Calculated properties

Calculations on the S_O-Ta_Hf complex in monoclinic HfO₂ [P2₁/c] (charge +1, on the O site with 3 Hf at 2.04 to 2.14 Å, atom: Ta with 6 O at 1.95 to 2.25 Å and 1 S at 2.32 Å, part of the defect) with PBEsol ΔSCF on r2SCAN geometries (remark: such values missed their lab check, which had only other elements; the frozen core may make Ta's shifts 10 to 20% too large) yield a Ta 4f BE shift referenced to the tantalum-on-hafnium defect with charge +1 of -0.40 eV.
Calculations on the Ta_Hf-Hᵢ complex in HfZrO₄ [Pc] (polar orthorhombic phase, Hf and Zr in alternate (001) planes, charge -2, atom: Ta with 1 H at 1.79 Å and 6 O at 2.07 to 2.27 Å, part of the defect) with HSE06 ΔSCF on r2SCAN geometries (remark: such values missed their lab check, which had only other elements; the frozen core may make Ta's shifts 10 to 20% too large) yield a Ta 4f BE shift referenced to the tantalum-on-hafnium defect with charge +1 of -2.96 eV.